Mg3WN4 (Pmn21) by r2SCAN => E_form -1.08 eV per atom
monoclinic Ca2GaMoO6 (#14), (001) face, outermost layer 2 O, subsurface GaMo, from the bulk band edges by r2SCAN+U => electron affinity χ 3.98 eV
α-AlAsO4, (10-10) face, outermost layer a half layer of AlAs, subsurface 2 O, from the bulk band edges by HSE06 => IP 9.35 eV
anatase TiO2 (#141), complex formed by a Mg atom occupying a Ti lattice site and a Mg atom occupying a Ti lattice site by HSE06 (remark: shallow levels aren't counted) => most negative stable charge state -4 e
L21 Ni2ZnGe, (100) face, outermost layer a half layer of ZnGe, subsurface 2 Ni by r2SCAN => directionally averaged tensile surface stress 2.2 N/m
monoclinic C5H3ClCuNS (#14), (001) face, outermost layer H, subsurface H, C (out of CH), C (out of CN), Cl (out of CSCl), C, C, CS (out of CSCl), N (out of CN), H (out of CH), Cu and H, from the bulk band edges by r2SCAN+rVV10 => electron affinity χ 3.02 eV
Ta6O13(TeO3)2 (P63/m), C on O's site, site 12i at 0.06 0.63 0.56 by HSE06 (remark: further charges may be stable) => E(4+/2+) - E_VBM 2.39 eV, E_CBM - E(4+/2+) 1.95 eV, E(2+/2−) - E_VBM 2.55 eV, E_CBM - E(2+/2−) 1.78 eV
CaGeO3 wollastonite, Sb atom occupying a Ge lattice site, Wyckoff position 2i (0.23, 0.11, 0.32) by r2SCAN with HSE06 band edges => N_unpaired (q = +1) 0.00, N_unpaired (q = 0) 1, N_unpaired (q = -1) 0.00
antiperovskite Ti3InC (Pm-3m), (110) surface, ending in TiInC over 2 Ti and, on the other side, ending in 2 Ti over TiInC by r2SCAN => average surface energy 2.57 J m⁻², mean direction-averaged surface stress (tensile positive) 1.9 N/m
monoclinic La2SiO5, Zr atom occupying a La lattice site, 4e site, x = 0.01, y = 0.12, z = 0.23, in the growth limit that most favours the defect by r2SCAN with HSE06 band edges => formation energy in the +1 charge state with the Fermi level at the valence band maximum -3.21 eV, formation energy in the 0 charge state with the Fermi level at the valence band maximum 2.05 eV, formation energy in the -1 charge state with the Fermi level at the valence band maximum 7.65 eV, formation energy in the -2 charge state with the Fermi level at the valence band maximum 13.47 eV, formation energy in the -3 charge state with the Fermi level at the valence band maximum 19.85 eV
monoclinic HgZn2Te3 (#9), La atom occupying a Hg lattice site, in the growth regime where the defect forms most readily by r2SCAN+rVV10 with HSE06 band edges (remark: further charges may be stable) => ΔH_f (E_F = E_VBM + E_g/2) 2.00 eV
CuCrHfS4 (Imma), (011) surface, ending in half a plane of Cr over Cu by r2SCAN => directionally averaged tensile surface stress -0.5 N/m
Mn0.5Zn0.5Pd (#123), chemically disordered alloy by r2SCAN => average NN distance d(Mn–Mn) 2.85 Å, mean Mn–Zn NN distance 2.88 Å, mean Mn–Pd NN distance 2.69 Å, average NN distance d(Zn–Zn) 2.89 Å, mean Zn–Pd NN distance 2.66 Å
Eu2PdH4 (Pnma), (001) surface, ending in EuPdH over H, from the bulk band edges by HSE06 => electron affinity χ 1.66 eV
monoclinic Sr2Ca(BO3)2 (#12), (001) face, outermost layer Sr, subsurface 2 O, from the bulk band edges by r2SCAN => IP 4.77 eV
tetragonal ordered Cd0.5Zn0.5S (#115), Zn vacancy by r2SCAN with HSE06 band edges (remark: further charges may be stable) => emission bandwidth at 300 K for electron capture by a center of charge -1 0.38 eV
rhombohedral LaAlO3, migration of the Cu interstitial, 1+ charge state by HSE06 (remark: this method missed its lab check) => migration energy for three-dimensional diffusion 1.08 eV
AuMo6Te6 (C2/m) by r2SCAN+rVV10 => exfoliation energy normalised by in-plane area 21.7 meV/Å², exfoliation energy per atom 69 meV per atom, monolayer DOS at E_F 0.29 per eV per atom, single-layer work function Φ 4.88 eV, out-of-plane distance between a layer's outermost nuclei 6.42 Å
hexagonal BaAl(BO3)F2 (#190), H interstitial by HSE06 => E(+/−) - E_VBM 4.90 eV, E_CBM - E(+/−) 3.40 eV
orthorhombic LaRhO3 (#62), antisite La on the Rh sublattice by r2SCAN with HSE06 band edges => N_unpaired (q = +1) 1, N_unpaired (q = 0) 0.00
SrRhTeO6 (P-31c), (0001) surface, ending in half a plane of Sr over 3 O, from the bulk band edges by HSE06 => IP 4.56 eV
RhSnS (P21/c), (001) surface, ending in Sn over RhS, from the bulk band edges by HSE06 => electron affinity χ 4.26 eV
rock-salt CaSe (Fm-3m), (210) surface, ending in CaSe over CaSe by r2SCAN+rVV10 => surface energy 0.84 J m⁻²
orthorhombic ordered Mg0.25Cd0.5Zn0.25O (#74), N atom occupying an O lattice site, Wyckoff position 8i (0.23, 0.25, 0.49) by HSE06 => E(+/0) - E_VBM 0.57 eV, E_CBM - E(+/0) 1.35 eV, E(0/−) - E_VBM 1.02 eV, E_CBM - E(0/−) 0.90 eV